Relaxed structures from a DFT study of an adlayer of cod on Al/Cu-terminated η2-CuAl(001) (axes b < c < a)

They can include metastable forms and reference structures, such as a clean host or a free molecule. Learned potentials proposed many of the starting structures, and made any amorphous part.

A slab (Al60C16Cu55H24), relaxed in rev-vdW-DF2 with the first 80 atoms held:
155
Lattice="11.861 0 0 -5.7262 10.3872 0 0 0 30" pbc="T T F"
Al 3.222 1.439 6
Cu 5.719 1.651 6.026
Al -0.295 3.516 6
Cu 2.202 3.728 6.026
Al 8.048 5.594 6
Cu -1.315 5.806 6.026
Al 4.531 7.671 6
Cu 7.028 7.883 6.026
Al 1.013 9.749 6
Cu 3.511 9.961 6.026
Al 8.217 1.863 6.053
Al 4.699 3.94 6.053
Al 1.182 6.018 6.053
Al -2.335 8.095 6.053
Al 6.008 10.173 6.053
Cu 1.074 1.818 7.314
Cu 9.417 3.895 7.314
Cu 5.9 5.973 7.314
Cu 2.382 8.05 7.314
Cu -1.135 10.128 7.314
Cu 10.333 1.429 7.399
Cu 6.815 3.507 7.399
Cu 3.298 5.584 7.399
Cu -0.219 7.662 7.399
Cu -3.737 9.739 7.399
Al 5.745 1.694 8.638
Al 2.228 3.772 8.638
Al -1.29 5.849 8.638
Al 7.054 7.926 8.638
Al 3.536 10.004 8.638
Al 2.954 0.985 8.86
Al -0.563 3.063 8.86
Al 7.78 5.14 8.86
Al 4.263 7.217 8.86
Al 0.745 9.295 8.86
Al 0.163 0.276 9.083
Al 8.507 2.353 9.083
Al 4.989 4.431 9.083
Al 1.472 6.508 9.083
Al -2.046 8.586 9.083
Cu 7.436 0.541 10.321
Cu 3.919 2.618 10.321
Cu 0.401 4.696 10.321
Cu -3.116 6.773 10.321
Cu 5.227 8.851 10.321
Cu 4.834 0.152 10.406
Cu 1.317 2.229 10.406
Cu -2.201 4.307 10.406
Cu 6.143 6.384 10.406
Cu 2.625 8.462 10.406
Al 9.552 0.107 11.668
Cu 0.189 0.319 11.694
Al 2.686 0.531 11.72
Al 6.035 2.185 11.668
Cu 8.532 2.397 11.694
Al -0.832 2.608 11.72
Al 2.517 4.262 11.668
Cu 5.015 4.474 11.694
Al 7.512 4.686 11.72
Al -1 6.34 11.668
Cu 1.497 6.551 11.694
Al 3.995 6.763 11.72
Al -4.518 8.417 11.668
Cu -2.02 8.629 11.694
Al 0.477 8.841 11.72
Cu 7.404 0.486 12.982
Cu 3.886 2.564 12.982
Cu 0.369 4.641 12.982
Cu -3.148 6.718 12.982
Cu 5.195 8.796 12.982
Cu 4.802 0.097 13.067
Cu 1.284 2.175 13.067
Cu -2.233 4.252 13.067
Cu 6.111 6.33 13.067
Cu 2.593 8.407 13.067
Al 0.214 0.362 14.305
Al 8.557 2.44 14.305
Al 5.04 4.517 14.305
Al 1.523 6.595 14.305
Al -1.995 8.672 14.305
Al 2.261 3.855 14.512
Al -1.247 5.919 14.53
Al 7.11 7.998 14.518
Al 5.769 1.691 14.599
Al 3.526 10.025 14.598
Al 2.933 1.017 14.732
Al -0.532 3.106 14.725
Al 7.807 5.191 14.725
Al 4.3 7.217 14.722
Al 0.76 9.316 14.716
Cu 10.287 1.284 15.994
Cu 4.139 2.98 16.03
Cu 6.713 3.4 15.977
Cu 5.443 9.222 16.045
Cu 3.244 5.4 16.096
Cu -0.297 7.529 16.069
Cu -3.871 9.604 16.11
Cu 7.694 0.981 16.168
Cu 0.667 5.135 16.174
Cu -2.859 7.218 16.17
Al 8.892 3.016 17.102
Al 1.949 7.29 17.09
Al -1.586 9.38 17.096
Cu 2.978 1.122 17.225
Cu -0.494 3.188 17.201
Al 1.962 3.303 17.245
Cu 7.854 5.266 17.204
Cu 4.378 7.295 17.202
Cu 0.868 9.494 17.207
Al -1.529 5.447 17.282
Al 6.778 7.47 17.251
Al 0.364 0.725 17.6
Al 5.584 1.515 17.594
Al 5.301 4.845 17.573
Al 3.459 9.784 17.584
H 6.952 2.689 19.335
C 5.853 2.514 19.356
H 4.048 3.699 19.428
C 5.143 3.872 19.36
C 4.22 10.284 19.409
C 11.425 0.323 19.452
H 9.329 0.776 19.681
H 6.314 9.868 19.831
H -0.789 2.41 19.924
H 3.458 1.315 20.017
H 4.324 8.181 19.969
H 0.888 1.912 20.134
H 5.871 0.518 20.224
H 2.748 8.93 20.248
C -0.155 1.581 20.3
C 3.838 9.11 20.328
H 6.603 5.145 20.352
H 4.947 5.768 20.386
C 5.55 1.537 20.522
C 5.546 4.841 20.481
C 4.078 1.454 20.933
H 6.165 1.767 21.408
H 3.921 0.52 21.506
C 3.477 2.575 21.737
C -0.347 1.471 21.834
C 4.198 9.285 21.826
C 5.372 4.298 21.922
H 5.294 9.239 21.931
H 2.436 2.381 22.022
H 6.155 3.553 22.119
H 0.256 0.617 22.191
C 4.001 3.731 22.176
C 10.093 1.342 22.31
H 0.095 2.373 22.288
C 9.402 0.194 22.358
H 3.784 8.43 22.387
H 9.602 2.264 22.64
H 5.557 5.125 22.626
H 8.366 0.211 22.712
H 3.329 4.372 22.757

A slab (Al60C16Cu55H24), relaxed in rev-vdW-DF2 with the first 80 atoms held:
155
Lattice="11.861 0 0 -5.7262 10.3872 0 0 0 30" pbc="T T F"
Al 3.222 1.439 6
Cu 5.719 1.651 6.026
Al -0.295 3.516 6
Cu 2.202 3.728 6.026
Al 8.048 5.594 6
Cu -1.315 5.806 6.026
Al 4.531 7.671 6
Cu 7.028 7.883 6.026
Al 1.013 9.749 6
Cu 3.511 9.961 6.026
Al 8.217 1.863 6.053
Al 4.699 3.94 6.053
Al 1.182 6.018 6.053
Al -2.335 8.095 6.053
Al 6.008 10.173 6.053
Cu 1.074 1.818 7.314
Cu 9.417 3.895 7.314
Cu 5.9 5.973 7.314
Cu 2.382 8.05 7.314
Cu -1.135 10.128 7.314
Cu 10.333 1.429 7.399
Cu 6.815 3.507 7.399
Cu 3.298 5.584 7.399
Cu -0.219 7.662 7.399
Cu -3.737 9.739 7.399
Al 5.745 1.694 8.638
Al 2.228 3.772 8.638
Al -1.29 5.849 8.638
Al 7.054 7.926 8.638
Al 3.536 10.004 8.638
Al 2.954 0.985 8.86
Al -0.563 3.063 8.86
Al 7.78 5.14 8.86
Al 4.263 7.217 8.86
Al 0.745 9.295 8.86
Al 0.163 0.276 9.083
Al 8.507 2.353 9.083
Al 4.989 4.431 9.083
Al 1.472 6.508 9.083
Al -2.046 8.586 9.083
Cu 7.436 0.541 10.321
Cu 3.919 2.618 10.321
Cu 0.401 4.696 10.321
Cu -3.116 6.773 10.321
Cu 5.227 8.851 10.321
Cu 4.834 0.152 10.406
Cu 1.317 2.229 10.406
Cu -2.201 4.307 10.406
Cu 6.143 6.384 10.406
Cu 2.625 8.462 10.406
Al 9.552 0.107 11.668
Cu 0.189 0.319 11.694
Al 2.686 0.531 11.72
Al 6.035 2.185 11.668
Cu 8.532 2.397 11.694
Al -0.832 2.608 11.72
Al 2.517 4.262 11.668
Cu 5.015 4.474 11.694
Al 7.512 4.686 11.72
Al -1 6.34 11.668
Cu 1.497 6.551 11.694
Al 3.995 6.763 11.72
Al -4.518 8.417 11.668
Cu -2.02 8.629 11.694
Al 0.477 8.841 11.72
Cu 7.404 0.486 12.982
Cu 3.886 2.564 12.982
Cu 0.369 4.641 12.982
Cu -3.148 6.718 12.982
Cu 5.195 8.796 12.982
Cu 4.802 0.097 13.067
Cu 1.284 2.175 13.067
Cu -2.233 4.252 13.067
Cu 6.111 6.33 13.067
Cu 2.593 8.407 13.067
Al 0.214 0.362 14.305
Al 8.557 2.44 14.305
Al 5.04 4.517 14.305
Al 1.523 6.595 14.305
Al -1.995 8.672 14.305
Al 2.279 3.865 14.486
Al 7.09 7.99 14.528
Al 3.576 10.066 14.527
Al 5.782 1.687 14.606
Al -1.315 5.876 14.607
Al 2.942 1.018 14.717
Al -0.526 3.068 14.715
Al 7.765 5.205 14.723
Al 4.279 7.246 14.742
Al 0.813 9.315 14.73
Cu 4.15 2.996 16.008
Cu 6.726 3.399 15.994
Cu 0.616 5.086 16.014
Cu -0.268 7.531 15.989
Cu 10.237 1.277 16.063
Cu 3.207 5.431 16.087
Cu -3.826 9.582 16.067
Cu 7.682 0.992 16.205
Cu -2.838 7.207 16.198
Cu 5.461 9.245 16.161
Al 0.571 0.972 17.112
Al 8.937 3.101 17.123
Al -1.599 9.319 17.12
Cu 3.04 1.141 17.199
Cu -0.471 3.213 17.192
Al 2.01 3.42 17.247
Cu 7.906 5.275 17.204
Cu 4.302 7.282 17.239
Cu 0.802 9.463 17.221
Al 3.229 9.486 17.245
Al 6.755 7.413 17.252
Al 5.305 4.872 17.549
Al 5.579 1.524 17.601
Al -1.359 5.617 17.607
Al 1.698 6.973 17.559
H 3.895 3.737 19.236
C 4.993 3.902 19.308
C 5.674 2.533 19.381
H 1.37 5.252 19.37
C -0.546 6.248 19.369
C 0.986 6.298 19.351
H -0.937 7.286 19.425
H 6.77 2.683 19.495
H 3.213 1.319 19.667
H 0.812 8.972 19.972
H 2.727 7.307 20.182
H 5.552 0.556 20.267
H 4.707 5.805 20.291
H -0.92 4.356 20.373
H -2.282 5.486 20.418
C 5.192 1.574 20.499
C 5.234 4.851 20.488
C -1.179 5.425 20.499
C 1.691 7.071 20.497
H 6.309 5.104 20.555
C 3.674 1.489 20.673
C 1.025 8.388 20.897
H 3.429 0.562 21.227
C 2.93 2.617 21.333
H 1.851 2.428 21.409
H 1.814 6.439 21.392
H 1.762 9.011 21.439
H 5.659 1.819 21.468
C -0.228 8.354 21.73
C 3.368 3.771 21.862
C 4.768 4.324 21.874
C -0.77 5.852 21.931
H -0.573 9.353 22.022
H 0.27 5.546 22.108
H 5.486 3.573 22.231
C -0.959 7.324 22.186
H 2.602 4.417 22.307
H 4.82 5.157 22.592
H -1.38 5.28 22.649
H -1.837 7.587 22.786

A slab (Al60C16Cu55H24), relaxed in rev-vdW-DF2 with the first 80 atoms held:
155
Lattice="11.861 0 0 -5.7262 10.3872 0 0 0 30" pbc="T T F"
Al 3.222 1.439 6
Cu 5.719 1.651 6.026
Al -0.295 3.516 6
Cu 2.202 3.728 6.026
Al 8.048 5.594 6
Cu -1.315 5.806 6.026
Al 4.531 7.671 6
Cu 7.028 7.883 6.026
Al 1.013 9.749 6
Cu 3.511 9.961 6.026
Al 8.217 1.863 6.053
Al 4.699 3.94 6.053
Al 1.182 6.018 6.053
Al -2.335 8.095 6.053
Al 6.008 10.173 6.053
Cu 1.074 1.818 7.314
Cu 9.417 3.895 7.314
Cu 5.9 5.973 7.314
Cu 2.382 8.05 7.314
Cu -1.135 10.128 7.314
Cu 10.333 1.429 7.399
Cu 6.815 3.507 7.399
Cu 3.298 5.584 7.399
Cu -0.219 7.662 7.399
Cu -3.737 9.739 7.399
Al 5.745 1.694 8.638
Al 2.228 3.772 8.638
Al -1.29 5.849 8.638
Al 7.054 7.926 8.638
Al 3.536 10.004 8.638
Al 2.954 0.985 8.86
Al -0.563 3.063 8.86
Al 7.78 5.14 8.86
Al 4.263 7.217 8.86
Al 0.745 9.295 8.86
Al 0.163 0.276 9.083
Al 8.507 2.353 9.083
Al 4.989 4.431 9.083
Al 1.472 6.508 9.083
Al -2.046 8.586 9.083
Cu 7.436 0.541 10.321
Cu 3.919 2.618 10.321
Cu 0.401 4.696 10.321
Cu -3.116 6.773 10.321
Cu 5.227 8.851 10.321
Cu 4.834 0.152 10.406
Cu 1.317 2.229 10.406
Cu -2.201 4.307 10.406
Cu 6.143 6.384 10.406
Cu 2.625 8.462 10.406
Al 9.552 0.107 11.668
Cu 0.189 0.319 11.694
Al 2.686 0.531 11.72
Al 6.035 2.185 11.668
Cu 8.532 2.397 11.694
Al -0.832 2.608 11.72
Al 2.517 4.262 11.668
Cu 5.015 4.474 11.694
Al 7.512 4.686 11.72
Al -1 6.34 11.668
Cu 1.497 6.551 11.694
Al 3.995 6.763 11.72
Al -4.518 8.417 11.668
Cu -2.02 8.629 11.694
Al 0.477 8.841 11.72
Cu 7.404 0.486 12.982
Cu 3.886 2.564 12.982
Cu 0.369 4.641 12.982
Cu -3.148 6.718 12.982
Cu 5.195 8.796 12.982
Cu 4.802 0.097 13.067
Cu 1.284 2.175 13.067
Cu -2.233 4.252 13.067
Cu 6.111 6.33 13.067
Cu 2.593 8.407 13.067
Al 0.214 0.362 14.305
Al 8.557 2.44 14.305
Al 5.04 4.517 14.305
Al 1.523 6.595 14.305
Al -1.995 8.672 14.305
Al 5.802 1.764 14.517
Al 7.087 8.01 14.517
Al 3.578 10.075 14.529
Al 2.216 3.791 14.597
Al -1.267 5.848 14.597
Al 2.991 0.983 14.729
Al -0.552 3.083 14.714
Al 7.76 5.172 14.729
Al 4.295 7.266 14.725
Al 0.772 9.346 14.725
Cu 4.13 2.987 16.034
Cu 3.252 5.443 15.977
Cu -2.896 7.137 16.034
Cu -0.321 7.554 15.977
Cu 10.254 1.296 16.067
Cu 6.679 3.374 16.104
Cu -3.788 9.556 16.104
Cu 7.691 0.986 16.172
Cu 0.657 5.13 16.159
Cu 5.493 9.289 16.172
Al 0.633 1.053 17.1
Al 8.959 3.14 17.1
Al 1.862 7.169 17.103
Cu 3.06 1.074 17.221
Cu -0.449 3.258 17.204
Cu 7.806 5.275 17.221
Cu 4.336 7.343 17.204
Cu 0.82 9.419 17.203
Al 5.465 1.236 17.255
Al 6.787 7.46 17.255
Al 3.297 9.6 17.282
Al 2.137 3.54 17.587
Al 5.197 4.907 17.582
Al -1.45 5.658 17.587
Al -1.729 8.999 17.581
C 2.867 4.27 19.345
H 2.489 5.317 19.315
C -1.166 6.651 19.346
H -0.066 6.824 19.319
H 4.775 3.264 19.435
C 4.398 4.305 19.362
H -2.966 7.838 19.433
C -1.872 8.01 19.361
H 2.962 1.606 19.997
H 8.312 5.452 19.994
H 1.107 3.327 20.21
H -1.148 4.655 20.213
H 6.137 5.055 20.396
H 4.788 6.198 20.363
H -0.402 9.262 20.364
H -2.052 9.896 20.392
C 2.152 3.538 20.512
C 5.038 5.126 20.488
C -1.466 5.674 20.513
C -1.462 8.967 20.487
C 2.789 2.208 20.919
C -2.939 5.592 20.916
H 2.056 4.188 21.397
H -0.852 5.902 21.399
H 2.046 1.616 21.488
H 8.759 4.657 21.487
C 4.065 2.212 21.716
C -3.552 6.713 21.711
C 4.646 4.701 21.927
C -1.65 8.42 21.926
H 4.407 1.204 21.979
H 7.26 6.528 21.971
H 3.615 5.021 22.128
H -0.875 7.671 22.13
C 4.822 3.226 22.167
C -3.029 7.865 22.162
H 5.278 5.259 22.637
H -1.467 9.243 22.636
H 5.713 2.945 22.738
H -3.706 8.512 22.731

A slab (Al60C24Cu55H36), relaxed in rev-vdW-DF2 with the first 80 atoms held:
175
Lattice="11.861 0 0 -5.7262 10.3872 0 0 0 30" pbc="T T F"
Al 3.222 1.439 6
Cu 5.719 1.651 6.026
Al -0.295 3.516 6
Cu 2.202 3.728 6.026
Al 8.048 5.594 6
Cu -1.315 5.806 6.026
Al 4.531 7.671 6
Cu 7.028 7.883 6.026
Al 1.013 9.749 6
Cu 3.511 9.961 6.026
Al 8.217 1.863 6.053
Al 4.699 3.94 6.053
Al 1.182 6.018 6.053
Al -2.335 8.095 6.053
Al 6.008 10.173 6.053
Cu 1.074 1.818 7.314
Cu 9.417 3.895 7.314
Cu 5.9 5.973 7.314
Cu 2.382 8.05 7.314
Cu -1.135 10.128 7.314
Cu 10.333 1.429 7.399
Cu 6.815 3.507 7.399
Cu 3.298 5.584 7.399
Cu -0.219 7.662 7.399
Cu -3.737 9.739 7.399
Al 5.745 1.694 8.638
Al 2.228 3.772 8.638
Al -1.29 5.849 8.638
Al 7.054 7.926 8.638
Al 3.536 10.004 8.638
Al 2.954 0.985 8.86
Al -0.563 3.063 8.86
Al 7.78 5.14 8.86
Al 4.263 7.217 8.86
Al 0.745 9.295 8.86
Al 0.163 0.276 9.083
Al 8.507 2.353 9.083
Al 4.989 4.431 9.083
Al 1.472 6.508 9.083
Al -2.046 8.586 9.083
Cu 7.436 0.541 10.321
Cu 3.919 2.618 10.321
Cu 0.401 4.696 10.321
Cu -3.116 6.773 10.321
Cu 5.227 8.851 10.321
Cu 4.834 0.152 10.406
Cu 1.317 2.229 10.406
Cu -2.201 4.307 10.406
Cu 6.143 6.384 10.406
Cu 2.625 8.462 10.406
Al 9.552 0.107 11.668
Cu 0.189 0.319 11.694
Al 2.686 0.531 11.72
Al 6.035 2.185 11.668
Cu 8.532 2.397 11.694
Al -0.832 2.608 11.72
Al 2.517 4.262 11.668
Cu 5.015 4.474 11.694
Al 7.512 4.686 11.72
Al -1 6.34 11.668
Cu 1.497 6.551 11.694
Al 3.995 6.763 11.72
Al -4.518 8.417 11.668
Cu -2.02 8.629 11.694
Al 0.477 8.841 11.72
Cu 7.404 0.486 12.982
Cu 3.886 2.564 12.982
Cu 0.369 4.641 12.982
Cu -3.148 6.718 12.982
Cu 5.195 8.796 12.982
Cu 4.802 0.097 13.067
Cu 1.284 2.175 13.067
Cu -2.233 4.252 13.067
Cu 6.111 6.33 13.067
Cu 2.593 8.407 13.067
Al 0.214 0.362 14.305
Al 8.557 2.44 14.305
Al 5.04 4.517 14.305
Al 1.523 6.595 14.305
Al -1.995 8.672 14.305
Al 2.282 3.863 14.483
Al 7.111 7.999 14.516
Al 5.771 1.679 14.607
Al -1.304 5.877 14.598
Al 3.504 9.993 14.633
Al 2.926 1.018 14.722
Al -0.524 3.065 14.677
Al 7.767 5.195 14.704
Al 4.295 7.203 14.727
Al 0.758 9.317 14.71
Cu 10.279 1.277 15.979
Cu 4.142 2.984 16.012
Cu 6.716 3.392 15.971
Cu 0.615 5.071 16.018
Cu -0.253 7.509 16.005
Cu 5.439 9.211 16.046
Cu 3.178 5.411 16.125
Cu -3.843 9.591 16.105
Cu 7.696 0.975 16.202
Cu -2.862 7.21 16.17
Al 8.925 3.079 17.095
Cu -0.496 3.178 17.125
Al -1.489 9.348 17.093
Cu 3.048 1.096 17.203
Al 1.956 3.293 17.191
Cu 7.843 5.281 17.171
Cu 4.139 7.377 17.196
Al 6.666 7.417 17.211
Cu 1.039 9.333 17.191
Al 0.425 0.759 17.542
Al 5.264 4.857 17.546
Al -1.433 5.572 17.53
Al 5.604 1.51 17.592
Al 1.624 6.876 17.723
Al 3.521 9.836 17.653
C 5.135 3.894 19.337
C -0.759 6.17 19.343
C 11.572 0.434 19.427
C 5.837 2.529 19.352
H 6.937 2.698 19.364
H 4.041 3.73 19.426
H 1.087 5.04 19.392
C 0.769 6.106 19.446
H -1.076 7.234 19.377
C 4.378 10.377 19.43
H 9.477 0.858 19.717
H -0.657 2.529 19.783
H -5.381 10.004 19.828
H 3.387 1.454 19.99
H 1.02 2.065 20.042
H 4.622 8.307 20.043
H 5.76 0.532 20.222
C -0.021 1.73 20.213
H -1.444 4.303 20.239
H -2.663 5.576 20.167
H 6.623 5.166 20.29
H 4.973 5.806 20.342
H 0.791 8.733 20.278
H 3.003 8.963 20.3
C 5.564 4.874 20.439
C -1.59 5.389 20.376
C 4.073 9.211 20.377
C 5.483 1.564 20.516
H 2.476 6.831 20.578
C 1.389 6.705 20.734
C 4.005 1.548 20.914
C 0.815 8.059 21.164
H 6.099 1.769 21.409
H 3.793 0.613 21.466
H 1.315 5.992 21.572
C -0.233 1.702 21.749
C 3.458 2.683 21.737
C -0.53 8.139 21.834
C 5.407 4.348 21.887
C -1.335 5.714 21.869
H 1.533 8.543 21.852
C 4.417 9.457 21.87
H 2.42 2.519 22.047
H 5.514 9.456 21.984
H 6.176 3.586 22.075
H -0.795 9.164 22.119
H 0.403 0.899 22.162
C 10.212 1.54 22.231
H 0.165 2.65 22.15
C 4.027 3.819 22.171
H -0.365 5.294 22.169
C -1.413 7.185 22.166
C 9.571 0.367 22.345
H 9.686 2.456 22.521
H -2.093 5.182 22.466
H 4.032 8.61 22.463
H 5.626 5.177 22.581
H 8.537 0.361 22.71
H -2.326 7.521 22.67
H 3.388 4.476 22.773

A slab (Al60C24Cu55H36), relaxed in rev-vdW-DF2 with the first 80 atoms held:
175
Lattice="11.861 0 0 -5.7262 10.3872 0 0 0 30" pbc="T T F"
Al 3.222 1.439 6
Cu 5.719 1.651 6.026
Al -0.295 3.516 6
Cu 2.202 3.728 6.026
Al 8.048 5.594 6
Cu -1.315 5.806 6.026
Al 4.531 7.671 6
Cu 7.028 7.883 6.026
Al 1.013 9.749 6
Cu 3.511 9.961 6.026
Al 8.217 1.863 6.053
Al 4.699 3.94 6.053
Al 1.182 6.018 6.053
Al -2.335 8.095 6.053
Al 6.008 10.173 6.053
Cu 1.074 1.818 7.314
Cu 9.417 3.895 7.314
Cu 5.9 5.973 7.314
Cu 2.382 8.05 7.314
Cu -1.135 10.128 7.314
Cu 10.333 1.429 7.399
Cu 6.815 3.507 7.399
Cu 3.298 5.584 7.399
Cu -0.219 7.662 7.399
Cu -3.737 9.739 7.399
Al 5.745 1.694 8.638
Al 2.228 3.772 8.638
Al -1.29 5.849 8.638
Al 7.054 7.926 8.638
Al 3.536 10.004 8.638
Al 2.954 0.985 8.86
Al -0.563 3.063 8.86
Al 7.78 5.14 8.86
Al 4.263 7.217 8.86
Al 0.745 9.295 8.86
Al 0.163 0.276 9.083
Al 8.507 2.353 9.083
Al 4.989 4.431 9.083
Al 1.472 6.508 9.083
Al -2.046 8.586 9.083
Cu 7.436 0.541 10.321
Cu 3.919 2.618 10.321
Cu 0.401 4.696 10.321
Cu -3.116 6.773 10.321
Cu 5.227 8.851 10.321
Cu 4.834 0.152 10.406
Cu 1.317 2.229 10.406
Cu -2.201 4.307 10.406
Cu 6.143 6.384 10.406
Cu 2.625 8.462 10.406
Al 9.552 0.107 11.668
Cu 0.189 0.319 11.694
Al 2.686 0.531 11.72
Al 6.035 2.185 11.668
Cu 8.532 2.397 11.694
Al -0.832 2.608 11.72
Al 2.517 4.262 11.668
Cu 5.015 4.474 11.694
Al 7.512 4.686 11.72
Al -1 6.34 11.668
Cu 1.497 6.551 11.694
Al 3.995 6.763 11.72
Al -4.518 8.417 11.668
Cu -2.02 8.629 11.694
Al 0.477 8.841 11.72
Cu 7.404 0.486 12.982
Cu 3.886 2.564 12.982
Cu 0.369 4.641 12.982
Cu -3.148 6.718 12.982
Cu 5.195 8.796 12.982
Cu 4.802 0.097 13.067
Cu 1.284 2.175 13.067
Cu -2.233 4.252 13.067
Cu 6.111 6.33 13.067
Cu 2.593 8.407 13.067
Al 0.214 0.362 14.305
Al 8.557 2.44 14.305
Al 5.04 4.517 14.305
Al 1.523 6.595 14.305
Al -1.995 8.672 14.305
Al 5.787 1.779 14.509
Al 2.275 3.843 14.519
Al 7.102 8.01 14.493
Al -1.258 5.836 14.608
Al 3.513 10.028 14.605
Al 2.968 1.012 14.747
Al -0.493 3.077 14.726
Al 7.766 5.168 14.714
Al 4.293 7.218 14.702
Al 0.726 9.364 14.718
Cu 10.281 1.296 15.997
Cu -2.881 7.145 16.018
Cu -0.311 7.552 15.979
Cu 5.444 9.238 16.021
Cu 6.695 3.365 16.09
Cu 3.228 5.415 16.08
Cu -3.836 9.57 16.099
Cu 7.7 0.98 16.184
Cu 4.143 3.008 16.169
Cu 0.65 5.138 16.193
Al 8.934 3.084 17.113
Al 1.912 7.255 17.082
Cu 2.963 1.031 17.247
Al 5.41 1.124 17.174
Cu -0.528 3.233 17.211
Al 1.891 3.223 17.207
Cu 7.861 5.289 17.196
Cu 4.363 7.359 17.168
Al 6.824 7.531 17.239
Cu 0.878 9.417 17.194
Al 5.348 5.052 17.343
Al 0.356 0.694 17.587
Al -1.45 5.675 17.607
Al -1.738 9.005 17.552
Al 3.459 9.793 17.579
H -0.08 6.921 19.312
H -3.023 7.821 19.347
C -1.933 8.039 19.337
C 11.456 0.183 19.433
C -1.172 6.708 19.36
C 4.213 10.314 19.411
H 2.591 5.593 19.477
H 9.421 0.879 19.642
H 6.129 2.251 19.619
H 4.376 2.409 19.649
H 6.26 9.628 19.691
H 6.541 4.551 19.809
C 5.494 4.249 19.936
H 8.428 5.324 19.961
H 5.028 6.277 19.974
H 4.009 8.22 19.951
H -0.4 2.26 20.06
C 5.296 2.771 20.128
H 2.657 3.156 20.101
C 4.606 5.267 20.065
H 1.172 1.465 20.167
H -1.003 4.764 20.315
H 2.573 9.193 20.275
C 3.681 9.205 20.338
H -2.256 9.94 20.312
C 0.092 1.312 20.36
C 3.144 5.251 20.379
H -0.587 9.355 20.427
C -1.645 9.027 20.474
C -1.421 5.761 20.561
C 2.54 3.93 20.874
C -2.898 5.558 20.91
H 1.452 4.08 20.971
H 2.963 6.044 21.13
H 8.858 4.635 21.516
H -0.867 6.085 21.458
H 5.341 1.241 21.645
C 5.328 2.347 21.606
C -3.664 6.648 21.611
H 7.149 6.378 21.8
C 4.091 9.275 21.83
C -0.059 1.142 21.892
C -1.929 8.512 21.913
H 5.169 9.053 21.905
H 6.295 2.657 22.045
C -3.276 7.855 22.054
H 0.39 0.174 22.174
C 3.086 3.486 22.209
H -1.123 7.83 22.215
C 9.52 0.229 22.42
C 10.395 1.243 22.408
H 0.56 1.917 22.375
H 3.559 8.478 22.377
C 4.23 2.848 22.498
H -4.047 8.461 22.543
H -1.874 9.371 22.602
H 8.505 0.399 22.798
H 10.077 2.222 22.785
H 2.459 3.757 23.066
H 4.412 2.644 23.559
